First-principles data

## LiReO4 (C2/m)
r2SCAN results
electronic permittivity: 2.82
lowest optical vibration at Γ: -44 cm⁻¹
highest vibration at Γ, with the longitudinal shift: 1027 cm⁻¹

## Li₄CdAs₂ (Pmm2)
r2SCAN+rVV10 with independent particles and r2SCAN+rVV10's gap results
electronic permittivity by independent particles: 9.72
spread of the onset of absorption between polarisations: 0.14 eV

## LiAlS₂ (Pna2₁)
r2SCAN results
static permittivity: 6

## AcPd₅P₃ (Cmcm)
r2SCAN results
net moment: 0.0 μB per atom

## Ag₂PdO₂ (Immm)
HSE06 with spin-orbit coupling results
inversion energy by HSE06 (negative if inverted): 3.13 eV
band gap by HSE06 with spin-orbit coupling: 1.10 eV
topological band gap by HSE06: 0.00 eV

## KNaSe₃ (Cmc2₁)
r2SCAN+rVV10 results
lowest optical vibration: 46 cm⁻¹
highest vibration at Γ, with the longitudinal shift: 258 cm⁻¹
total width of the hyperbolic ranges: 99 cm⁻¹

## Li13Sn5 (P-3m1)
r2SCAN results
energy of formation: -0.4 eV per atom

## Ti2TaRe (I4/mmm)
BEEF-vdW results
volume: 16 Å³ per atom

## NbIrGe (Pnma)
r2SCAN results
net moment: 0.0 μB per atom

## MgTaN₂ (P6₃/mmc)
r2SCAN results
least plasma energy over polarisations: 1.70 eV
share of sunlight that a flat surface absorbs: 60 %
transmittance of daylight through a film 200 nm thick: 19 %
ratio of the second-greatest to the greatest of the three principal plasma energies: 1

## MoO₂Cl₂ (Cmc2₁)
r2SCAN+D4 results
energy of formation: -1.7 eV per atom
measured: MoO2Cl2 (phase not stated): formation enthalpy -727 kJ/mol (298 K, hydrolysis calorimetry)

## BaHSI (R3m)
r2SCAN+rVV10 results
energy of formation: -1.5 eV per atom